Simulation summary

[r²SCAN] CsZr2(AsO4)3 (R-3c): 4p orbital population per As atom (occupied states) = 1.1, As 4p-band center vs. VBM (occupied states) = -4.41 eV, 2p orbital population per O atom (occupied states) = 5.0, O 2p-band center vs. VBM (occupied states) = -1.96 eV
[r²SCAN] Y2MgRh4P3 (P-4m2): 4d orbital population per Y atom (occupied states) = 2.1, EF-referenced center of mass of the occupied Y 4d partial DOS = -3.01 eV, 4d orbital population per Rh atom (occupied states) = 8.3, EF-referenced center of mass of the occupied Rh 4d partial DOS = -3.15 eV, 3p orbital population per P atom (occupied states) = 3.7, EF-referenced center of mass of the occupied P 3p partial DOS = -4.70 eV
[r²SCAN+U] CeGaO3 (Pnma): 5d orbital population per Ce atom (occupied states) = 1.1, Ce 5d-band center vs. VBM (occupied states) = -4.87 eV, 4f orbital population per Ce atom (occupied states) = 1.2, Ce 4f-band center vs. VBM (occupied states) = -0.44 eV, 4s orbital population per Ga atom (occupied states) = 0.5, Ga 4s-band center vs. VBM (occupied states) = -8.35 eV
[r²SCAN] Ti9SnO20 (C2/m): 2p orbital population per O atom (occupied states) = 4.9, O 2p-band center vs. VBM (occupied states) = -2.81 eV
[r²SCAN] Au3InSb2 (I4/mmm): 5s orbital population per Sb atom (occupied states) = 1.8, EF-referenced center of mass of the occupied Sb 5s partial DOS = -9.24 eV, 5p orbital population per Sb atom (occupied states) = 3.4, EF-referenced center of mass of the occupied Sb 5p partial DOS = -3.34 eV
[r²SCAN+rVV10] C12H18IN (P21): 2p orbital population per C atom (occupied states) = 2.9, C 2p-band center vs. VBM (occupied states) = -5.33 eV, 1s orbital population per H atom (occupied states) = 0.7, H 1s-band center vs. VBM (occupied states) = -5.81 eV, 2p orbital population per N atom (occupied states) = 2.5, N 2p-band center vs. VBM (occupied states) = -6.65 eV
[r²SCAN+rVV10] C4H2CoN2O5S (P21): 3d orbital population per Co atom (occupied states) = 7.2, Co 3d-band center vs. VBM (occupied states) = -1.89 eV, 2p orbital population per C atom (occupied states) = 2.0, C 2p-band center vs. VBM (occupied states) = -6.86 eV, 2p orbital population per O atom (occupied states) = 4.8, O 2p-band center vs. VBM (occupied states) = -4.56 eV
[r²SCAN+rVV10] Ba3(SH)4S (P-3m1): 5p orbital population per Ba atom (occupied states) = 6.0, Ba 5p-band center vs. VBM (occupied states) = -11.54 eV, 1s orbital population per H atom (occupied states) = 0.6, H 1s-band center vs. VBM (occupied states) = -5.54 eV, 3p orbital population per S atom (occupied states) = 5.1, S 3p-band center vs. VBM (occupied states) = -1.23 eV
[r²SCAN] FeNi8B2 (C2/m): 3d orbital population per Fe atom (occupied states) = 6.5, EF-referenced center of mass of the occupied Fe 3d partial DOS = -3.61 eV, 3d orbital population per Ni atom (occupied states) = 8.8, EF-referenced center of mass of the occupied Ni 3d partial DOS = -2.09 eV, 2p orbital population per B atom (occupied states) = 2.8, EF-referenced center of mass of the occupied B 2p partial DOS = -4.73 eV
[r²SCAN+U] TaV2O6 (P1): 5d orbital population per Ta atom (occupied states) = 2.3, Ta 5d-band center vs. VBM (occupied states) = -5.40 eV, 3d orbital population per V atom (occupied states) = 3.0, V 3d-band center vs. VBM (occupied states) = -3.05 eV, 2p orbital population per O atom (occupied states) = 4.9, O 2p-band center vs. VBM (occupied states) = -4.31 eV
[r²SCAN] V2Cr3Ge (P63/mmc): 4p orbital population per Ge atom (occupied states) = 3.1, EF-referenced center of mass of the occupied Ge 4p partial DOS = -4.20 eV
[r²SCAN] ZrNiZnAl (F-43m): 4d orbital population per Zr atom (occupied states) = 3.5, EF-referenced center of mass of the occupied Zr 4d partial DOS = -2.95 eV, 3d orbital population per Ni atom (occupied states) = 8.9, EF-referenced center of mass of the occupied Ni 3d partial DOS = -2.31 eV, 3d orbital population per Zn atom (occupied states) = 9.9, EF-referenced center of mass of the occupied Zn 3d partial DOS = -8.28 eV
[r²SCAN] Sc6AgAu5 (Cmmm): 3d orbital population per Sc atom (occupied states) = 1.9, EF-referenced center of mass of the occupied Sc 3d partial DOS = -2.34 eV, 4d orbital population per Ag atom (occupied states) = 9.7, EF-referenced center of mass of the occupied Ag 4d partial DOS = -5.34 eV, 5d orbital population per Au atom (occupied states) = 9.6, EF-referenced center of mass of the occupied Au 5d partial DOS = -5.23 eV
[r²SCAN] BaPdIn4 (Pmma): 5p orbital population per Ba atom (occupied states) = 5.9, EF-referenced center of mass of the occupied Ba 5p partial DOS = -14.16 eV, 4d orbital population per Pd atom (occupied states) = 9.3, EF-referenced center of mass of the occupied Pd 4d partial DOS = -3.55 eV, 5s orbital population per In atom (occupied states) = 1.2, EF-referenced center of mass of the occupied In 5s partial DOS = -5.36 eV
[r²SCAN+rVV10] C3H8ON2 (Fdd2): 2p orbital population per N atom (occupied states) = 3.8, N 2p-band center vs. VBM (occupied states) = -4.91 eV
[r²SCAN] TlBa2InO5 (Ima2): 6s orbital population per Tl atom (occupied states) = 0.9, Tl 6s-band center vs. VBM (occupied states) = -5.60 eV, 6p orbital population per Tl atom (occupied states) = 0.9, Tl 6p-band center vs. VBM (occupied states) = -2.78 eV, 5p orbital population per Ba atom (occupied states) = 5.9, Ba 5p-band center vs. VBM (occupied states) = -10.86 eV
[r²SCAN+U] turquoise (CuAl6(PO4)4(OH)8·4H2O): 3p orbital population per P atom (occupied states) = 1.1, P 3p-band center vs. VBM (occupied states) = -5.16 eV, 2p orbital population per O atom (occupied states) = 5.1, O 2p-band center vs. VBM (occupied states) = -3.20 eV
[r²SCAN] Ti3NiIr2ZnAl2 (Amm2): 3d orbital population per Ti atom (occupied states) = 2.9, EF-referenced center of mass of the occupied Ti 3d partial DOS = -2.14 eV, 3d orbital population per Ni atom (occupied states) = 8.9, EF-referenced center of mass of the occupied Ni 3d partial DOS = -2.17 eV, 5d orbital population per Ir atom (occupied states) = 8.0, EF-referenced center of mass of the occupied Ir 5d partial DOS = -3.35 eV
[r²SCAN] ordered Ba0.3Sr0.4Ca0.3 (Pm): 5p orbital population per Ba atom (occupied states) = 6.0, EF-referenced center of mass of the occupied Ba 5p partial DOS = -14.69 eV
[r²SCAN] La5Ge2As (I4/mcm): 4p orbital population per Ge atom (occupied states) = 2.8, EF-referenced center of mass of the occupied Ge 4p partial DOS = -1.99 eV, 4s orbital population per As atom (occupied states) = 1.5, EF-referenced center of mass of the occupied As 4s partial DOS = -10.77 eV, 4p orbital population per As atom (occupied states) = 3.8, EF-referenced center of mass of the occupied As 4p partial DOS = -2.90 eV
[r²SCAN+U] CsBa2PuO5 (Immm): 5p orbital population per Cs atom (occupied states) = 5.9, Cs 5p-band center vs. VBM (occupied states) = -7.83 eV, 5p orbital population per Ba atom (occupied states) = 5.9, Ba 5p-band center vs. VBM (occupied states) = -11.15 eV, 6d orbital population per Pu atom (occupied states) = 1.7, Pu 6d-band center vs. VBM (occupied states) = -2.81 eV
[r²SCAN] Ti2Fe3Zn (P63/mmc): 3d orbital population per Ti atom (occupied states) = 2.9, EF-referenced center of mass of the occupied Ti 3d partial DOS = -1.72 eV, 3d orbital population per Fe atom (occupied states) = 6.9, EF-referenced center of mass of the occupied Fe 3d partial DOS = -2.31 eV, 3d orbital population per Zn atom (occupied states) = 9.9, EF-referenced center of mass of the occupied Zn 3d partial DOS = -7.38 eV
[r²SCAN] TlPd2F8 (C2/c): 2p orbital population per F atom (occupied states) = 5.5, EF-referenced center of mass of the occupied F 2p partial DOS = -4.28 eV
[r²SCAN] silver selenide (Pnma): 4d orbital population per Ag atom (occupied states) = 9.9, Ag 4d-band center vs. VBM (occupied states) = -4.09 eV, 4p orbital population per Se atom (occupied states) = 4.9, Se 4p-band center vs. VBM (occupied states) = -3.12 eV
[r²SCAN] RhPdGa2 (C2/m): 4p orbital population per Ga atom (occupied states) = 2.1, EF-referenced center of mass of the occupied Ga 4p partial DOS = -4.62 eV
[r²SCAN] Ag4ZnGa (Pnma): 4d orbital population per Ag atom (occupied states) = 9.8, EF-referenced center of mass of the occupied Ag 4d partial DOS = -5.22 eV, 3d orbital population per Zn atom (occupied states) = 10, EF-referenced center of mass of the occupied Zn 3d partial DOS = -7.74 eV, 4s orbital population per Ga atom (occupied states) = 1.4, EF-referenced center of mass of the occupied Ga 4s partial DOS = -6.51 eV
[r²SCAN] La4MgFe (F-43m): 5d orbital population per La atom (occupied states) = 2.4, EF-referenced center of mass of the occupied La 5d partial DOS = -1.15 eV, 4f orbital population per La atom (occupied states) = 0.1, EF-referenced center of mass of the occupied La 4f partial DOS = -0.85 eV, 3d orbital population per Fe atom (occupied states) = 6.7, EF-referenced center of mass of the occupied Fe 3d partial DOS = -2.16 eV
[r²SCAN] Ag2CuPSe4 (I-4): 4d orbital population per Ag atom (occupied states) = 9.9, Ag 4d-band center vs. VBM (occupied states) = -3.56 eV, 3d orbital population per Cu atom (occupied states) = 9.8, Cu 3d-band center vs. VBM (occupied states) = -1.83 eV, 3p orbital population per P atom (occupied states) = 2.9, 4p orbital population per Se atom (occupied states) = 4.6
[r²SCAN] zinc blende beryllium polonide (F-43m): 6p orbital population per Po atom (occupied states) = 4.0, Po 6p-band center vs. VBM (occupied states) = -2.86 eV
[r²SCAN] ordered K0.5Li0.5BiF4 (P-1): 2p orbital population per F atom (occupied states) = 5.7, F 2p-band center vs. VBM (occupied states) = -2.36 eV
[r²SCAN+rVV10] Cs2LiPS4 (Fddd): 5p orbital population per Cs atom (occupied states) = 6.0, Cs 5p-band center vs. VBM (occupied states) = -7.80 eV, 3p orbital population per P atom (occupied states) = 2.8, 3p orbital population per S atom (occupied states) = 4.9, S 3p-band center vs. VBM (occupied states) = -1.77 eV
[r²SCAN+rVV10] CaYSb (I4/mmm): 4d orbital population per Y atom (occupied states) = 2.2, EF-referenced center of mass of the occupied Y 4d partial DOS = -1.96 eV, 5s orbital population per Sb atom (occupied states) = 1.6, EF-referenced center of mass of the occupied Sb 5s partial DOS = -9.93 eV, 5p orbital population per Sb atom (occupied states) = 4.3, EF-referenced center of mass of the occupied Sb 5p partial DOS = -3.14 eV